intermetallic MoPd₆Zn (#123) by DFT (PBEsol) => volume 14.4 Å^3/atom